DFT results

surface dissociation step IrF4* + * → IrF3* + F* on Al/Ir-terminated IrAl(110)
functional: RPBE//rev-vdW-DF2
remark: the saddle has no imaginary mode on a rigid slab; further bonds break past the saddle
activation energy (Ea) relative to the adsorbed reactant state: 0.59 eV

Mo(PF3)3* dissociation into Mo(PF3)2* and PF3* on Mo(110)
functional: optB88-vdW//rev-vdW-DF2
remark: this method puts whole depositions too far uphill
reaction energy relative to isolated adsorbed species, without coadsorbate interactions: -0.91 eV

Sn-O bond breaking by H2O, with assistance from NH3, in the water-solvated Sn(OH)3-OSn(OH)3 cluster model of SnO2, 3 further explicit waters, etchant at 1 mol/L, hydrolysis
functional: ωB97M-V/C-PCM//B3LYP-D4
remark: this method missed its lab check; the metal has fewer neighbors than in many solids, so may react far more easily than its film; the metal may hold too few waters; ωB97M-V's barriers on metals are below measured ones; forms with a further bridge, which can be much lower, were left out
overall free-energy barrier ΔG‡ (25 °C, largest climb from the reactants or any earlier minimum): 38.2 kJ mol⁻¹
common logarithm of the transition-state theory (TST) rate per bond per second in 1 molar etchant at 25 °C: 6.1

dissociation of adsorbed CCHCCHC to adsorbed CCHC and CHC on Si-terminated TiSi(210) (lattice constants b < c < a)
functional: rev-vdW-DF2
remark: not checked against measurements
reaction energy relative to isolated adsorbed species, without coadsorbate interactions: 0.41 eV

Hf-doped ZnO (P63mc, 6.25% of Zn sites substituted, 2.6×10²¹ cm⁻³), periodic array of neutral dopants, at the undoped r2SCAN lattice, no spin-orbit coupling
functional: HSE06 on r²SCAN geometries
remark: this method missed its lab check
BM shift (undoped host, RBA, same electron density n): 2.791 eV
electron optical mass (pristine host, rigid-band model, same carrier concentration): 0.668 m_e
unscreened ħω_p (undoped host, rigid bands, same electron concentration): 3.31 eV

F-terminated α-Al2O3(0001) (15.3 F/nm²), top Al atom (originally bonded to 3 O and 3 F) carrying 1 CH3COO (the surface has 1 F fewer), 1.37 nm² cell
functional: r²SCAN+rVV10
Bader atomic charge of Al: 2.61 e
total ligand charge by Bader partitioning: -0.84 e
displacement of the Al atom toward the vacuum: 0.05 Å
minimum bond length of the Al atom to the surface: 1.76 Å
number of surface atoms still bonded to the Al atom: 5

dissociation of adsorbed SiI3CH3 into adsorbed SiI2CH3 and adsorbed I on the Si-terminated (021) surface of C49-TiSi2 (indexed with a < c < b)
functional: rev-vdW-DF2
remark: this method missed its lab check
activation energy (Ea) relative to the adsorbed reactant state: 0.04 eV
energy of the activated complex relative to the reactant in the gas phase: -0.55 eV

amorphous In-Ga-Zn-O (In:Ga:Zn = 1:3:2), O atom (neighbours Ga at 1.88 Å (which has 3 O), Ga at 1.96 Å (4 O), In at 2.24 Å (6 O), In at 2.43 Å (6 O); 2.19 Å from the defect) at an O vacancy holding one H (charge +1; as H on metal; the missing O was bonded to 2 Ga and 1 Zn; nearest metals Ga at 1.7 Å, Zn at 1.9 Å, Ga at 2.1 Å, Ga at 2.9 Å and In at 3.5 Å)
functional: r²SCAN
remark: such values missed their lab check; a learned potential made the glass
electric quadrupole coupling constant C_Q of the O-17 nucleus: 2.08 MHz
quadrupole asymmetry parameter η: 0.23

ZrNiH3 (space group Cmcm, No. 63), r2SCAN structure, axes a < c < b
functional: LAK + Boltzmann transport with a constant relaxation time
remark: the same calculation in r2SCAN missed its lab check on Hall coefficients for a constant mean free path; a component's sign depends on the scattering that is assumed
low-field Hall coefficient R0 for H ∥ a at T = 295 K: 0.088 ×10⁻¹⁰ m³/C
ordinary Hall coefficient R0 at 295 K in a weak field parallel to b (negative for electron-like carriers): -0.160 ×10⁻¹⁰ m³/C
weak-field ordinary Hall constant at 295 K for a c-axis field (positive if hole-like): 1.93 ×10⁻¹⁰ m³/C
ordinary RH at 295 K (low-field limit, directional average, negative if electron-like): 0.620 ×10⁻¹⁰ m³/C

amorphous In-Ga-Zn-O (In:Ga:Zn = 4:1:1), O atom (bonded to 2 In and 2 Zn; 3.53 Å from the defect) at interstitial H (charge +1; as a hydroxyl; nearest metals In at 2.3 Å, In at 2.6 Å, Zn at 2.6 Å, In at 2.6 Å and In at 2.8 Å)
functional: LAK on r²SCAN geometries
remark: such values missed their lab check; a learned potential made the glass
electric quadrupole coupling constant C_Q of the O-17 nucleus: -2.48 MHz

chd adsorbed on Mo/N-terminated β-Mo2N(001), chd: 1,3-cyclohexadiene
functional: rev-vdW-DF2
shortest adsorbate-to-substrate C–Mo bond distance: 2.23 Å
shortest adsorbate-to-substrate H–Mo bond distance: 2.07 Å
largest C-H bond length inside the adsorbate: 1.15 Å
r_max(C–C), adsorbate-internal bonds: 1.54 Å

NH2/NH-terminated amorphous Si3N4 (4.3 NH2/nm², 4.3 NH/nm²), methoxo(methyl)bis(methylcyclopentadienyl)hafnium adsorbed on a full inhibitor layer of butanal (bound by butanal → C4H8O*; 0.9 per nm²), 1.16 nm² cell
functional: r²SCAN+rVV10
remark: one patch of a glass that a learned potential made; the slab has a lower form
d_min(H_mol–H_surf): 2.03 Å
height of the precursor's Hf relative to the undisturbed layer's topmost non-H atom: -1.3 Å
net Bader charge of the adsorbed molecule: -0.01 e

perovskite SrTiO3 with 1 Mg and 2 Ta both substituting for Ti per 4 formula units, lowest arrangement found, stress-free, space group P1, pseudocubic axes a ≤ b ≤ c
functional: GGA-PBEsol
remark: not checked against measurements; omits the quantum motion that keeps real SrTiO3 non-polar; includes local shifts around the defects
mean polar off-centring of titanium along the a axis: 0.000 Å
mean Ti polar displacement along the b axis: 0.008 Å
average polar shift of Ti in the c direction: 0.003 Å
P_ion (formal charges): 0.7 μC cm⁻²

interstitial F at the (101)[010] symmetric tilt grain boundary in θ-CuAl2, one solute atom per 0.92 nm²
functional: RPBE
remark: not checked against measurements; a lower structure of the clean boundary exists
Rice-Wang strengthening energy per solute atom (positive = strengthening, negative = embrittling), solute in its most stable site on either fracture surface: -0.92 eV

MoSi2 (space group I4/mmm, No. 139), C11b structure, in tension along [110], other stresses relaxed
functional: RPBE
σ_true at 1% tensile strain: 3.94 GPa
σ_true at 2.5% tensile strain: 9.37 GPa
σ_true at 5% tensile strain: 17.1 GPa
σ_true at 7.5% tensile strain: 23.3 GPa
σ_true at 10% tensile strain: 28.1 GPa

Ru(0001) slab with an ordered (2×2) overlayer of O adatoms in threefold hcp positions (¼ monolayer), C atom (bonded to H, 2 C and Ru; one of 5 alike) of intact adsorbed RuCpEt(CO)2, coverage 0.99 per nm²
functional: RPBE ΔSCF on r²SCAN+rVV10 geometries
remark: its lab check passed, but had no case like this; at best metastable, as a reacted form is lower
carbon 1s electron binding energy below the Fermi level after calibration against a single experimental peak: 284.74 eV

hydroxylated monoclinic ZrO2 (-111) surface with a bridging OH density of 4.5 nm⁻², reaction O-H* + RuCpEt(CO)2 → O-RuEt(CO)2* + CpH (RuCpEt(CO)2 = dicarbonyl(cyclopentadienyl)(ethyl)ruthenium), 1.33 nm² cell, gas at 10 Pa
functional: transition-state theory on HSE06-D3(BJ)//r²SCAN+rVV10
remark: not checked against measurements
Arrhenius activation energy for desorption of the gaseous product at 250 °C: 0.90 eV
lg(k_des/s⁻¹) for gaseous product desorption, T = 250 °C: 8.9

the gas-phase reaction AlH2(tBu) → AlH3 + Me2C=CH2
functional: ωB97M(2)//PBE0-D3(BJ)
remark: the same calculation in ωB97M-V missed its lab check
enthalpy of activation, ΔH‡, at T = 298 K for one step: 122.5 kJ mol⁻¹

OH⁻ attack on Ge(OH)3-Cl in water leading to Ge–Cl cleavage, 3 further explicit waters, etchant at 1 mol/L, associative path
functional: r²SCAN-D4/SMD//B3LYP-D4
remark: this method missed its lab check
ΔG(separated reactants → reactant complex) at 25 °C: -30.6 kJ mol⁻¹
G_rel of the 1st intermediate (adduct, T = 25 °C, referenced to separated reactants): -3.4 kJ mol⁻¹
relative free energy at 25 °C of the adduct formed as the second intermediate, with the sum of the isolated reactants set to zero: -1.1 kJ mol⁻¹
G_rel of the product complex (25 °C, reference: infinitely separated reactants): -80.8 kJ mol⁻¹

a-MoO3 surface (4.1 OH nm⁻²) representing the native oxide of molybdenum, reaction O-H* + HfCl4 → O-HfCl3* + HCl at a full inhibitor layer of acetic acid (bound by AcOH + OH* → C2H3O2* + H2O; 4.1 per nm²), less one molecule per cell,, 1.46 nm² cell
functional: optB88-vdW//r²SCAN+rVV10
remark: not checked against measurements; a structure isn't fully relaxed; one patch of a glass that a learned potential made; the reference layer relaxed to a lower form
net reaction energy with reactants and products at infinite separation: -0.78 eV

Ir (space group Fm-3m, No. 225), vacancy-mediated W diffusion, on Ir's site, paired with a vacancy of Ir
functional: RPBE on r²SCAN geometries
remark: not checked against measurements
barrier to long-range 3D migration: 2.89 eV
maximum saddle-point energy of the dopant-moving jumps, with the lowest dopant–vacancy pair as zero: 2.89 eV
binding energy of the solute–vacancy pair (positive values mean binding): -0.08 eV

amorphous SiO2 slab terminated by 4.1 F per nm², reaction aniline → NHPh* + H* (by N-H scission, opening one of the surface's Si-O bonds), 1.45 nm² cell
functional: optB88-vdW//r²SCAN+rVV10
remark: not checked against measurements; one patch of a glass that a learned potential made; the slab has a lower form
E(adsorbed products) − E(separated reactants): -0.43 eV

NiSi (space group Pnma, No. 62), point defect S_i, S takes a site of Ni and pushes that atom out, under 1 bar each of H2S and H2, if no compound forms
functional: r²SCAN+rVV10 on rescaled r²SCAN geometries
remark: not checked against measurements
log₁₀ ceq (dissolved S atoms per host atom, T = 100 °C): -51.4
log₁₀ ceq (dissolved S atoms per host atom, T = 400 °C): -29.7
log₁₀ ceq (dissolved S atoms per host atom, T = 800 °C): -19.6

the gas-phase dissociative ionization e⁻ + HfCl4 → HfCl3⁺ + Cl + 2 e⁻
functional: ωB97M-V//ωB97X-D3(BJ)
remark: not checked against measurements
thermodynamic threshold energy at 0 K: 13.00 eV